Calculated properties

rev-vdW-DF2 run on CH3OH(a) → CH3O(a) + H(a) on Ru(10-15) precovered with 1.2 2,4-dimethylpentadienyl/nm², 1.69 nm² cell, dmpd: 2,4-dimethylpentadienyl (remark: this method missed its lab check on clean surfaces' barriers) finished: activation energy from the adsorbed reactant = 0.43 eV, transition-state energy relative to the separately adsorbed products = 1.19 eV
r2SCAN meta-GGA run on ruthenium monoaluminide [Pm-3m, no. 221], cleavage along a (110) plane doped with Si at Ru sites, areal density of Si 1.99 per nm² (1 every 4 planar primitive cells), neutral cell, cut across a 2.11 Å interlayer gap, mixed Ru/Al termination on each face (remark: not checked against measurements; r2SCAN probably overstates the clean faces' magnetism) finished: change in relaxed cleavage energy per silicon atom (energy of segregation from the crystal to the cleaved surface, negative means embrittlement) = -1.39 eV, change in relaxed work of separation ΔW_sep/W_sep,0 relative to the pure crystal = -9.1 %, relaxed W_sep (total for the two surfaces) = 4.43 J m-2
r2SCAN + T-matrix run on 3C-carborundum, substitutional Zr impurity at the C site, neutral, Zr relaxed off-center, resembling a vacancy-interstitial pair (remark: not checked against measurements) finished: frequency of the lowest phonon-scattering resonance, sharp or broad, determined from scattering phase shifts = 2.9 THz
harmonic transition-state theory on r2SCAN+rVV10//rev-vdW-DF2 run on elementary step MoCl5* → MoCl4* + Cl* on CH3-covered Mo(321) with 7.2 preadsorbed CH3 per nm², 1.11 nm² surface supercell (remark: the same calculation in rev-vdW-DF2 missed its lab check on clean surfaces' barriers; the layer rearranges into a higher form than its reference, and a lower one may exist; the search may have missed a lower arrangement of the layer; may be too fast, as any rise to the separated fragments isn't counted) finished: decadic logarithm of the forward rate coefficient in s⁻¹ at 200 °C = 8.5, decadic logarithm of the forward rate coefficient in s⁻¹ at 300 °C = 9.2, decadic logarithm of the forward rate coefficient in s⁻¹ at 400 °C = 9.7, log10 of the reactive sticking coefficient at 300 °C, neglecting site blocking by the layer = 0.0
RPBE on rescaled r2SCAN geometries run on tantalum(IV) carbide [Fm-3m, no. 225], free-standing (100) nanofilm (thickness 0.22 nm), thickness of 1 atomic plane finished: largest local magnetic moment on any atom = 0.67 μB, minimum local magnetic moment (negative if antiparallel to the largest) = -0.07 μB, signed sum of atomic magnetic moments in the 2-atom cell = 0.60 μB
rev-vdW-DF2 run on Al(CH3CH(CH2)CH3)F2* → Al(CH3CH(CH2)CH3)F* + F* on the Al-terminated Ni2Al3(10-11) surface finished: TS Al···F distance (bond cleavage) = 3.02 Å, ν‡ (magnitude of the imaginary frequency, fixed slab) = 48 cm-1, net adsorbate charge at the transition state from Bader analysis = -1.58 e, ZPE difference between transition state and initial state = -0.03 eV
HSE06 hybrid DFT run on beta-gallia [C2/m, no. 12], substitutional Rh impurity at the Ga site, charge +1, spin 1/2, on the Ga site with 6 O at a mean 2.00 Å, about Cs symmetry, nucleus: O with 2 Ga at 1.86 to 1.98 Å and 1 Rh at 1.97 Å, 1.97 Å from the atom with the most spin, mean of 2 alike finished: ¹⁷O A_iso = -5.99 MHz, axial component of the ¹⁷O hyperfine tensor, (A∥ − A_iso)/2 = -8.26 MHz, ¹⁷O quadrupole coupling constant = 6.04 MHz, η = 0.77, net unpaired spin inside the atomic Voronoi polyhedron = 0.038 electrons, atomic s spin population ρ_s (PAW sphere) = 0.001 electrons
LAK on r2SCAN geometries run on amorphous In-Zn oxide (In:Zn = 1:1), In atom (bonded to 6 O; 3.88 Å from the defect) at an O vacancy with one H 4.1 Å away (charge -1; as H on metal; the missing O was bonded to 2 In and 2 Zn; the metals nearest to the vacant site are Zn at 1.6 Å, In at 1.8 Å, In at 2.5 Å, In at 3.1 Å and Zn at 3.3 Å) (remark: such values missed their lab check, which had only other elements; a learned potential made the glass; metals trap two of the electrons, and in HSE06 such forms are almost never as stable as charge +1) finished: C_Q(¹¹⁵In) = 157 MHz
DFT-LDA run on planar-constrained hexagonal h-ZnO with 16.7% of the cations replaced by Na and 16.7% by In, zero external stress, random alloy modelled by one Zn32Na8In8O48 SQS (remark: not checked against measurements) finished: a = 3.500 Å, c = 4.438 Å
PBEsol on r2SCAN geometries run on titanium carbosilicide [P6_3/mmc, no. 194], vacancy-assisted Ge migration, substituting for Si, as a complex with a vacant Si site (remark: not checked against measurements; activation energies built on it missed their lab check) finished: barrier to migration parallel to the (001) plane = 0.77 eV, maximum saddle-point energy of the dopant-moving jumps, with the lowest dopant–vacancy pair as zero = 0.77 eV
HSE06 hybrid DFT run on alpha-quartz silicon(IV) oxide, substitutional C impurity at the Si site next to a substitutional Al impurity at the Si site, lowest-energy structure taken separately for each charge (remark: not checked against measurements) finished: ε(0/-) − E_v = 2.18 eV, pressure coefficient of ε(0/-1) − E_V = -124 meV/GPa, rate of change with pressure of E_C − E_T for the (0/-1) level = 229 meV/GPa
LAK on r2SCAN geometries run on amorphous In-Ga-Zn oxide (In:Ga:Zn = 2:1:2), O atom (bonded to 2 In, 1 Ga and 1 Zn; to 2 In and 1 Ga without the defect; 3.61 Å from the defect) at an O vacancy holding one H (charge -1; as H on metal; the missing O was bonded to 3 In and 1 Zn; nearest metals In at 1.8 Å, In at 2.2 Å, Zn at 2.2 Å, In at 2.3 Å and Zn at 3.7 Å) (remark: such values missed their lab check; a learned potential made the glass; it may ionize in a larger cell; metals trap two of the electrons, and in HSE06 such forms are almost never as stable as charge +1) finished: oxygen-17 quadrupolar coupling C_Q = 2.60 MHz